Calculated properties

surface reaction AlF3_ads → AlF2_ads + F_ads on single-crystal Mo(110) by harmonic transition-state theory on RPBE//rev-vdW-DF2 -> log10(k_f/s⁻¹) at 200 °C 7.1, log10(k_f/s⁻¹) at 300 °C 8.2, log10(k_f/s⁻¹) at 400 °C 8.9, lg(k_rev/s⁻¹) at 300 °C, site-normalised, unit coverages 11.7, log10 γ at 300 °C, γ = reaction probability per gas-surface collision 0.0
the reaction CHCHCCH2O* → CCHCCH2O* + H* on Ru(10-11) by harmonic transition-state theory on rev-vdW-DF2 (remark: this method missed its lab check on barriers) -> log10(k_f/s⁻¹) at 200 °C 6.8, log10(k_f/s⁻¹) at 300 °C 8.0, log10(k_f/s⁻¹) at 400 °C 8.8, lg(k_rev/s⁻¹) at 300 °C, site-normalised, unit coverages 5.8
acac* + CH3CH2OH* → Hacac* + CH3CH2O* on Ir(111), Hacac: acetylacetone (enol), acac: acetylacetonate by harmonic transition-state theory on rev-vdW-DF2 (remark: this method missed its lab check on barriers; the saddle is only one stage's, and another may be higher; DFT didn't follow the whole path) -> 200 °C forward rate constant per site at unit coverages, log10(k/s⁻¹) 10.3, 300 °C forward rate constant per site at unit coverages, log10(k/s⁻¹) 10.8, 400 °C forward rate constant per site at unit coverages, log10(k/s⁻¹) 11.1
surface reaction OBO_ads → BO_ads + O_ads on single-crystal Rh(111) by harmonic transition-state theory on rev-vdW-DF2 (remark: this method missed its lab check on barriers) -> log10(k_f/s⁻¹) at 200 °C -1.7, log10(k_f/s⁻¹) at 300 °C 0.8, log10(k_f/s⁻¹) at 400 °C 2.5, lg(k_rev/s⁻¹) at 300 °C, site-normalised, unit coverages 4.5